Simulation summary

Within GAM, a neutral oxygen interstitial defect (O<sub>i</sub>) in Cu<sub>5</sub>Ga<sub>2</sub>Mg (P4/mmm) (32-atom supercell) is found to have a DOS within ~0.4 eV of E<sub>F</sub> of 0.255 states/eV per atom.

HfZrTi4N6 (P3m1) was studied in HSE, where its DOS within ~0.4 eV of E<sub>F</sub> equals 0.314 states/eV per atom.

Pb<sub>3</sub>Sr (Pm-3m) was studied in HSE, where its DOS within ~0.4 eV of E<sub>F</sub> equals 0.331 states/eV per atom.

Within HISS, AsS<sub>2</sub>Se<sub>13</sub>Sn<sub>6</sub>Ti<sub>2</sub> (Cm) is found to have a DOS within ~0.4 eV of E<sub>F</sub> of 0.110 states/eV per atom.

InLa<sub>8</sub>Mg<sub>2</sub> (C2/m) was studied in GGA-PBEsol, where its DOS within ~0.4 eV of E<sub>F</sub> equals 1.173 states/eV per atom, its G<sub>VRH</sub> equals 14.62 GPa, its isotropic Young's modulus in the Voigt–Reuss–Hill (VRH) scheme equals 38.44 GPa, its isotropic Poisson ratio (VRH) equals 0.314, its longitudinal wave velocity of the polycrystalline aggregate equals 3.003 km s⁻¹ and its shear sound speed (polycrystalline) equals 1.563 km s⁻¹.

Within MS-PBEl, HfNbMo2N4 (P3m1) is found to have a DOS within ~0.4 eV of E<sub>F</sub> of 0.491 states/eV per atom.

Within r²SCAN, copper replacing gold (Cu<sub>Au</sub>) (site 1 of 3) in Au<sub>4</sub>Ga<sub>3</sub>La<sub>2</sub>Si (C222) (substituted fraction x = 1/12) is found to have a DOS within ~0.4 eV of E<sub>F</sub> of 0.468 states/eV per atom.

A freestanding sheet of SeTeW was studied in mTASK, where its DOS within ~0.4 eV of E<sub>F</sub> equals 0.202 states/eV per atom.

Within GGA-PBEsol, a neutral palladium-on-copper antisite (Pd<sub>Cu</sub>) in Cu<sub>4</sub>LaPd<sub>8</sub> (C2/m) (26-atom supercell) is found to have a DOS within ~0.4 eV of E<sub>F</sub> of 0.877 states/eV per atom.

Cobalt replacing manganese (Co<sub>Mn</sub>) (site 4 of 4) in HfMn<sub>8</sub>Ta<sub>3</sub> (P3m1) (dopant: Co, 4.17%) was studied in r²SCAN (remark: doubtful: the cells may be in different spin or electronic states, so their differences needn't come from the stated change), where its DOS within ~0.4 eV of E<sub>F</sub> equals 0.843 states/eV per atom, its spin polarization around the Fermi energy equals 5.41 % and its total spin moment per cell equals 28.99 μB.

A neutral tin-on-magnesium antisite (Sn<sub>Mg</sub>) (next to 1 Ga, 10 Mg and 1 Sn) in GaMg<sub>14</sub>Sn (P-6m2) (32-atom supercell) was studied in GGA-PBEsol, where its DOS within ~0.4 eV of E<sub>F</sub> equals 0.415 states/eV per atom.

Within r²SCAN, a neutral B interstitial in Al5Ge (Cmmm) (36-atom cell) is found to have a DOS within ~0.4 eV of E<sub>F</sub> of 0.362 states/eV per atom.

Within DFT-LDA, Au<sub>2</sub>Co<sub>3</sub>Cu<sub>2</sub>Sc<sub>2</sub> (Fmm2) is found to have a DOS within ~0.4 eV of E<sub>F</sub> of 0.832 states/eV per atom, a spin polarization around the Fermi energy of -34.39 % and a largest local spin magnetic moment μ<sub>spin</sub> of 1.177 μB.

Within SOGGA, La3Te4 (I-43d) is found to have a DOS within ~0.4 eV of E<sub>F</sub> of 0.780 states/eV per atom.

Tin replacing indium (Sn<sub>In</sub>) in CInNb<sub>2</sub> MAX phase (substituted fraction x = 1/8) was studied in GGA-PBEsol, where its DOS within ~0.4 eV of E<sub>F</sub> equals 0.449 states/eV per atom.

Within GGA-PBEsol, InNi<sub>8</sub>Sc<sub>3</sub> (R3m) is found to have a DOS within ~0.4 eV of E<sub>F</sub> of 0.828 states/eV per atom.

Cadmium replacing bismuth (Cd<sub>Bi</sub>) in BiCGeSc<sub>4</sub> (P2<sub>1</sub>/m) (substituted fraction x = 1/4) was studied in r²SCAN, where its DOS within ~0.4 eV of E<sub>F</sub> equals 0.463 states/eV per atom.

Co substituting for Cr in Cr4Fe5 (I4/mmm) (1 in 12) was studied in GGA-PBEsol, where its DOS within ~0.4 eV of E<sub>F</sub> equals 1.028 states/eV per atom, its spin polarization around the Fermi energy equals 6.63 %, its total spin moment per cell equals 29.95 μB and its largest local spin magnetic moment μ<sub>spin</sub> equals 2.096 μB.

Within r2SCAN+SOC, germanium replacing carbon (Ge<sub>C</sub>) (site 2 of 3) in C<sub>5</sub>Ta<sub>2</sub>Zr<sub>4</sub> (C2/m) (substituted fraction x = 1/15) is found to have a DOS within ~0.4 eV of E<sub>F</sub> of 0.287 states/eV per atom.

MoSi<sub>2</sub>Ti<sub>2</sub> (P4/mbm) was studied in OFR2, where its DOS within ~0.4 eV of E<sub>F</sub> equals 0.499 states/eV per atom.

Within r2SCAN+rVV10, Al<sub>3</sub>Ge<sub>2</sub>PtY<sub>3</sub> (P-62m) is found to have a DOS within ~0.4 eV of E<sub>F</sub> of 0.374 states/eV per atom.

Silicon replacing aluminum (Si<sub>Al</sub>) (site 3 of 4) in Al<sub>8</sub>Ca<sub>3</sub>Y (P3m1) (substituted fraction x = 1/24) was studied in r²SCAN, where its DOS within ~0.4 eV of E<sub>F</sub> equals 0.482 states/eV per atom.

Mg<sub>4</sub>PtSi<sub>2</sub> (R-3m) was studied in DFT-LDA, where its DOS within ~0.4 eV of E<sub>F</sub> equals 0.349 states/eV per atom.

Within rev-vdW-DF2, MgSc<sub>4</sub>Zr (P4/mmm) is found to have a DOS within ~0.4 eV of E<sub>F</sub> of 1.479 states/eV per atom.